Simulation summary

SnNbO₄ [Cm]
functional: r²SCAN
formation energy: -2.31 eV/atom

AgAl₃As₂Te₂ [C2]
functional: r2SCAN+rVV10
shear modulus: 27 GPa
Young's modulus E: 71 GPa

CaHgSn [P6₃mc]
functional: r2SCAN+rVV10
bulk modulus B_0: 53 GPa

tetragonal SrSnO3 [I4/mcm]
functional: HSE06, with a core hole
maximum O 1s XPS binding-energy difference ΔBE between sites (HSE06): 0.05 eV

ZrGe₂O₆ [P4₂/mnm], temperature: 900, bands: hse06, carriers: holes, doping: 19
functional: phonons at Γ and the response to a field (r2SCAN+rVV10)
static dielectric constant ε_s (AMSET input): 24.6
effective polar optical phonon energy: 70 meV

SrMgCl₄ [I4₁/a]
functional: r²SCAN
shear modulus: 12 GPa
Young's modulus E: 33 GPa

orthorhombic perovskite CaZrO₃
functional: r2SCAN with the gap of HSE06, with independent particles
k_film(365 nm): 0.00
n_film(365 nm): 2.10

Ru3Rh5 [Pmm2]
functional: r2SCAN with the coupling to phonons
r2SCAN electronic specific heat coefficient γ, including any spin-orbit correction: 33.10 mJ/(mol K²)